First-principles data

Compound	System	Theory	Remark	Result
aqueous cleavage of the Si-O bond of Si(OH)3-OH by OH⁻	3 additional explicit H₂O, etchant at 1 mol L⁻¹, associative reaction path	DLPNO-CCSD(T)/CBS//B3LYP-D4 plus ωB97M-V/SMD solvation	this method missed its lab check	Gibbs energy of the reactant complex relative to the separated reactants (25 °C) -8.2 kJ/mol; Gibbs energy of the first transition state relative to the separated reactants (Si-O forms, 25 °C) 43.3 kJ/mol; Gibbs energy of the intermediate relative to the separated reactants (adduct, 25 °C) 12.1 kJ/mol; Gibbs energy of the second transition state relative to the separated reactants (Si-O breaks, 25 °C) 41.1 kJ/mol; Gibbs energy of the product complex relative to the separated reactants (25 °C) -12.0 kJ/mol
acidic hydrolysis of SiH3-Br with H3O⁺ in aqueous solution (Si–Br bond scission)	3 additional explicit H₂O, etchant at 1 mol L⁻¹, associative reaction path	LC-ωPBE-D3(BJ)/SMD//B3LYP-D4	this method missed its lab check; probably too high, as the hydronium must stay beside the bond	Gibbs energy of the reactant complex relative to the separated reactants (25 °C) 33.2 kJ/mol; Gibbs energy of the intermediate relative to the separated reactants (adduct, 25 °C) 47.2 kJ/mol; Gibbs energy of the second transition state relative to the separated reactants (Si-Br breaks and H transfer, 25 °C) 55.8 kJ/mol; Gibbs energy of the product complex relative to the separated reactants (25 °C) 40.9 kJ/mol
F⁻ attack on a GeH3-SiH3 cluster representing SiGe with Ge–Si bond rupture in aqueous medium	with 3 extra water molecules treated explicitly, 1 mol L⁻¹ etchant, direct pathway involving no adduct	ωB97M-V/C-PCM//B3LYP-D4	this method missed its lab check	Gibbs energy of the reactant complex relative to the separated reactants (25 °C) 41.7 kJ/mol; Gibbs energy of the first intermediate relative to the separated reactants (with the bond broken and a new group on the center, 25 °C) 158.9 kJ/mol; Gibbs energy of the second intermediate relative to the separated reactants (with the bond broken and a new group on the center, 25 °C) 145.5 kJ/mol; Gibbs energy of the third transition state relative to the separated reactants (H transfer, 25 °C) 156.9 kJ/mol; Gibbs energy of the product complex relative to the separated reactants (25 °C) 44.3 kJ/mol
the aqueous cleavage of the Si-Si bond of Si(SiH3)(OH)F-SiH3 (a cluster model of silicon) by F⁻	3 further explicit waters, etchant at 1 mol/L, associative path	r²SCAN-D4/SMD//B3LYP-D4	this method missed its lab check	Gibbs energy of the reactant complex relative to the separated reactants (25 °C) 10.4 kJ/mol; Gibbs energy of the first intermediate relative to the separated reactants (adduct, 25 °C) 1.8 kJ/mol; Gibbs energy of the second transition state relative to the separated reactants (Si-Si breaks, 25 °C) 40.3 kJ/mol; Gibbs energy of the second intermediate relative to the separated reactants (with the bond broken and a new group on the center, 25 °C) 26.5 kJ/mol; Gibbs energy of the third transition state relative to the separated reactants (2 H transfers, 25 °C) 27.5 kJ/mol; Gibbs energy of the product complex relative to the separated reactants (25 °C) -107.1 kJ/mol
aqueous cleavage of the Si-Si bond of SiH2(OH)-SiH2BH3⁻ (a cluster model of boron-doped silicon) by HF	3 additional explicit H₂O, etchant at 1 mol L⁻¹, associative reaction path	LC-ωPBE-D3(BJ)/SMD//B3LYP-D4	this method missed its lab check	Gibbs energy of the reactant complex relative to the separated reactants (25 °C) 21.5 kJ/mol; Gibbs energy of the intermediate relative to the separated reactants (adduct, 25 °C) 73.3 kJ/mol; Gibbs energy of the second transition state relative to the separated reactants (Si-Si breaks and H transfer, 25 °C) 146.2 kJ/mol; Gibbs energy of the product complex relative to the separated reactants (25 °C) -82.7 kJ/mol
Si–O bond cleavage by H2O in the zirconium silicate cluster Si(OH)3-OZr(OH)3 in aqueous solution	associative mechanism, in pure water, 3 extra water molecules treated explicitly	PBE0-D3(BJ)/SMD//B3LYP-D4	this method missed its lab check; includes the metal's uptake of water; the metal may hold too few waters; forms with a further bridge, which can be much lower, were left out	Gibbs energy of the reactant complex relative to the separated reactants (25 °C) -31.0 kJ/mol; Gibbs energy of the first transition state relative to the separated reactants (Si-O forms and H transfer, 25 °C) 47.7 kJ/mol; Gibbs energy of the intermediate relative to the separated reactants (adduct, 25 °C) 21.8 kJ/mol; Gibbs energy of the second transition state relative to the separated reactants (Si-O breaks, 25 °C) 37.3 kJ/mol; Gibbs energy of the product complex relative to the separated reactants (25 °C) -4.8 kJ/mol
cleavage of the Si–C bond in SiF3-CH2SiH3 (model cluster for SiC or SiCO) by aqueous OH⁻	3 additional explicit H₂O, etchant at 1 mol L⁻¹, associative reaction path	DLPNO-CCSD(T)/CBS//B3LYP-D4 plus ωB97M-V/SMD solvation	this method missed its lab check	Gibbs energy of the reactant complex relative to the separated reactants (25 °C) 32.2 kJ/mol; Gibbs energy of the intermediate relative to the separated reactants (adduct, 25 °C) -52.6 kJ/mol; Gibbs energy of the second transition state relative to the separated reactants (Si-O forms, Si-C breaks and H transfer, 25 °C) 93.0 kJ/mol; Gibbs energy of the product complex relative to the separated reactants (25 °C) -145.8 kJ/mol
the aqueous cleavage of the V-O bond of VO(OH)2-OVO(OH)2 (a cluster model of V2O5) by HCl	3 further explicit waters, etchant at 1 mol/L, its parts already together, a path on which the metal first binds the new group	ωB97M-V/C-PCM//B3LYP-D4	this method missed its lab check; includes the metal's uptake of water; the metal may hold too few waters; forms with a further bridge, which can be much lower, were left out	Gibbs energy of the reactant complex relative to the separated reactants (25 °C) 27.9 kJ/mol; Gibbs energy of the first transition state relative to the separated reactants (V-Cl forms and H transfer, 25 °C) 53.5 kJ/mol; Gibbs energy of the intermediate relative to the separated reactants (with the bond whole and a new group other than water on the metal, 25 °C) 45.5 kJ/mol; Gibbs energy of the second transition state relative to the separated reactants (V-O breaks, 25 °C) 49.7 kJ/mol; Gibbs energy of the product complex relative to the separated reactants (25 °C) 33.1 kJ/mol
Si–C scission (cluster: SiF3-CH3, model for: low-k SiCOH, etchant: aq. F⁻)	3 additional explicit H₂O, etchant at 1 mol L⁻¹, associative reaction path	PBE0-D3(BJ)/SMD//B3LYP-D4	this method missed its lab check	Gibbs energy of the reactant complex relative to the separated reactants (25 °C) 36.7 kJ/mol; Gibbs energy of the first transition state relative to the separated reactants (Si-F forms and Si-O forms, 25 °C) 100.4 kJ/mol; Gibbs energy of the intermediate relative to the separated reactants (adduct, 25 °C) 31.7 kJ/mol; Gibbs energy of the second transition state relative to the separated reactants (Si-C breaks and H transfer, 25 °C) 125.4 kJ/mol; Gibbs energy of the product complex relative to the separated reactants (25 °C) -91.5 kJ/mol
the aqueous cleavage of the Ge-N bond of Ge(OH)3-NHGeH3 (a cluster model of germanium oxynitride) by HF with H3O⁺	3 further explicit waters, etchant at 1 mol/L, its parts already together, associative path	PBE0-D3(BJ)/SMD//B3LYP-D4	this method missed its lab check	Gibbs energy of the reactant complex relative to the separated reactants (25 °C) -26.1 kJ/mol; Gibbs energy of the first transition state relative to the separated reactants (Ge-F forms and H transfer, 25 °C) -11.8 kJ/mol; Gibbs energy of the intermediate relative to the separated reactants (adduct, 25 °C) -47.3 kJ/mol; Gibbs energy of the second transition state relative to the separated reactants (Ge-N breaks, 25 °C) 7.4 kJ/mol; Gibbs energy of the product complex relative to the separated reactants (25 °C) -64.9 kJ/mol
the aqueous cleavage of the Si-H bond of Si(OSiH3)3-H (a cluster model of silicon's native oxide) by H2F3⁻	3 further explicit waters, etchant at 1 mol/L, associative path	r²SCAN-D4/SMD//B3LYP-D4	this method missed its lab check	Gibbs energy of the reactant complex relative to the separated reactants (25 °C) 29.5 kJ/mol; Gibbs energy of the first transition state relative to the separated reactants (Si-F forms and 2 H transfers, 25 °C) 44.8 kJ/mol; Gibbs energy of the first intermediate relative to the separated reactants (adduct, 25 °C) 35.7 kJ/mol; Gibbs energy of the second transition state relative to the separated reactants (Si-F forms and H transfer, 25 °C) 67.1 kJ/mol; Gibbs energy of the second intermediate relative to the separated reactants (adduct, 25 °C) 38.7 kJ/mol; Gibbs energy of the third transition state relative to the separated reactants (Si-H breaks and 3 H transfers, 25 °C) 54.9 kJ/mol
water attack in the aqueous phase that breaks the Si–Si bond of SiH(OH)-Si on a (100)-type edge of a ten-atom silicon cage passivated with hydrogen	direct mechanism in pure water, no adduct, 3 extra explicit H2O	PBE0-D3(BJ)/SMD//B3LYP-D4	this method missed its lab check	Gibbs energy of the reactant complex relative to the separated reactants (25 °C) 5.8 kJ/mol; Gibbs energy of the first transition state relative to the separated reactants (Si-O forms, Si-Si breaks and 2 H transfers, 25 °C) 74.3 kJ/mol; Gibbs energy of the intermediate relative to the separated reactants (with the bond broken and a new group on the center, 25 °C) 68.8 kJ/mol; Gibbs energy of the second transition state relative to the separated reactants (2 H transfers, 25 °C) 71.8 kJ/mol; Gibbs energy of the product complex relative to the separated reactants (25 °C) -47.5 kJ/mol